K4CdBi2 in R-3m by SCAN => electron band mass 0.19 m_0
Mg3CdZn2Se6 in P3m1, No. 156 by r²SCAN => electron band mass 0.17 m_0
KNaIn2I3Br in Pm, No. 6 by r²SCAN => electron band mass 0.67 m_0
CaAgCl3 in P-31m, No. 162 by GGA-PBEsol => electron band mass 0.55 m_0
K2NaSbS2Se2 in Fmm2, No. 42 by MN15-L (remark: doubtful) => electron band mass 0.83 m_0
Na4Br3I in Pm-3m by LDA => electron band mass 0.28 m_0
InSeO3F in P2_1/m, No. 11 by r2SCAN+D3(BJ)-ATM => electron band mass 0.59 m_0
TiSi3C4 in R3m, No. 160 by GFN1-xTB (tight binding) => electron band mass 2.20 m_0
Cs2TaSI5 in I4mm, No. 107 by GGA-PBEsol (remark: doubtful) => electron band mass 0.74 m_0
AgAuAl2O4 in P-6m2 by TASK => electron band mass 0.61 m_0
KNaMg2As2 in P4mm, No. 99 by rMGGAC => electron band mass 0.24 m_0
BaHfN2O8 in C2/m, No. 12 by r²SCAN (remark: doubtful) => electron band mass 1.40 m_0
Al2IClBr4 in P1 by HSE06+D3(BJ) => electron band mass 0.76 m_0
CsGeSbI6 in P312, No. 149 by r²SCAN => electron band mass 0.65 m_0
LiCaCl3 in R3c, No. 161 by rev-vdW-DF2 => electron band mass 0.44 m_0
Cs3Rb3ZnHg2Te3 in Imm2 by AK13 => electron band mass 0.74 m_0
TiSn3S8 in P2/m, No. 10 by r2SCAN+rVV10 => electron band mass 0.74 m_0
BiSO in I4/mmm, No. 139 by GGA-PBEsol (remark: doubtful: the gap is so narrow that the bands may be inverted) => electron band mass 0.33 m_0
CsRbKP in F-43m, No. 216 by r²SCAN => electron band mass 0.20 m_0
ScVO4 in P2/c, No. 13 by r²SCAN => electron band mass 3.38 m_0
RbKNaSb in F-43m, No. 216 by r²SCAN => electron band mass 0.14 m_0
Sr2As2O2S3 in C2/m, No. 12 by GGA-PBEsol (remark: doubtful) => electron band mass 0.38 m_0
CuHg2AlS4 in I-4, No. 82 by TASK => electron band mass 0.19 m_0
Li2ZnGeS4 in I-42m by r2SCAN+D3(BJ)-ATM (remark: doubtful) => electron band mass 0.42 m_0